DFT results

SG4 predicts that Ba substituting for Cs (10-fold site) in CsPH (P1) (1 in 12) has a ΔE_sub of 0.08 eV.
LDA gives a neutral Ge vacancy defect in HfGe (Fm-3m) (periodic cell with 32 atoms) a density of states N(E) averaged over approximately EF ± 0.4 eV of 0.325 states/eV per atom.
PBEsol gives the (1 0 0) surface plane of Ta2WB2 (P4/mbm) (9.1 Å thick) a density of states N(E) averaged over approximately EF ± 0.2 eV of 0.519 states/eV per atom.
r2SCAN predicts that the (1 0 0) surface plane of AcHO2 (P21) (8.5 Å thick) has an E_surf of 0.56 J m⁻².